1. hafnium platinum selenide Hf3PtSe8 (P-3m1), neutral vacant Hf site (Va_Hf) (site 2 of 2), supercell size: 36 atoms, reference: pure elements: rVV10 defect formation energy 6.70 eV
2. ordered In0.625Al0.375As (Cm), neutral vacant In site (Va_In) (site 4 of 5), supercell size: 32 atoms, reference: pure elements: hybrid DFT (HSE06) (remark: doubtful: it includes the strain energy of another functional's geometry) defect formation energy 4.40 eV
3. magnesium palladium antimonide Mg2Pd3Sb (P-3m1), neutral Pd antisite on the Mg site (Pd_Mg) (site 1 of 3), supercell size: 36 atoms, reference: pure elements: DFT-PBEsol defect formation energy 0.91 eV
4. Sc6PtSe2 (P-62m), neutral Sc vacancy (11-fold site), 27-atom cell, from the pure elements: hybrid DFT (HSE06) (remark: doubtful: it includes the strain energy of another functional's geometry) defect formation energy 0.79 eV
5. MgZnO2 (I-42d), neutral Mg vacancy, under +0.75% of biaxial strain in the (001) plane, 32-atom cell, from the pure elements: DFT-PBEsol defect formation energy 8.17 eV
6. iridium indium oxide IrInO4 (P2/c), neutral vacant In site (Va_In), supercell size: 24 atoms, reference: pure elements: MACE-MPA-0 (machine-learned potential) defect formation energy 4.71 eV
7. zinc-blende BePo (F-43m), neutral interstitial H (H_i), Be-rich case, periodic cell with 32 atoms: rMS-RPBEl (remark: doubtful: it includes the strain energy of another functional's geometry) defect formation energy 2.44 eV
8. ordered Cd0.25Zn0.75S0.75Te0.25 (Cm), neutral vacant Zn site (Va_Zn) (site 1 of 3), supercell size: 32 atoms, reference: pure elements: PET-MAD-S 1.6 (machine-learned potential) defect formation energy 2.80 eV
9. calcium magnesium zinc oxide CaMg6ZnO8 (P4/mmm), neutral interstitial Li (Li_i), supercell size: 32 atoms, reference: pure elements: DFT-PBEsol defect formation energy 3.35 eV
10. RuRh2Pt6 intermetallic (C2/m), neutral Ru antisite on the Rh site (Ru_Rh), supercell size: 36 atoms, reference: pure elements: DFT-PBEsol defect formation energy 0.04 eV
11. TaCu3Zn2 intermetallic (P4/mmm), neutral Zn antisite on the Cu site (Zn_Cu) (13-fold site), supercell size: 24 atoms, reference: pure elements: MACE-MPA-0 (machine-learned potential) defect formation energy 0.01 eV
12. YRh2PdGa4 (R-3m), neutral Ga-on-Pd antisite, 32-atom cell, from the pure elements: PET-MAD-S 1.6 (machine-learned potential) defect formation energy 1.76 eV
13. hafnium titanium niobium silicide Hf2TiNbSi8 (C222), neutral Nb antisite on the Hf site (Nb_Hf), supercell size: 36 atoms, reference: pure elements: optPBE-vdW (remark: doubtful: it includes the strain energy of another functional's geometry) defect formation energy -0.23 eV
14. barium gold arsenide Ba2Au5As3 (P-4m2), neutral interstitial Kr (Kr_i), supercell size: 30 atoms, reference: pure elements: PET-OMAD-S (machine-learned potential) defect formation energy 3.29 eV
15. Ba3Co4Ge4 (I-43m), neutral Ba vacancy, 33-atom cell, from the pure elements: DFT (r2SCAN) (remark: doubtful: a missing or small moment may come from starting with too little spin, or none) defect formation energy 2.29 eV
16. indium aluminum phosphide InAl2P3 (R3), neutral vacant P site (Va_P) (site 1 of 4), supercell size: 48 atoms, reference: pure elements: MACE-MPA-0+D3(BJ) (machine-learned potential) defect formation energy 4.01 eV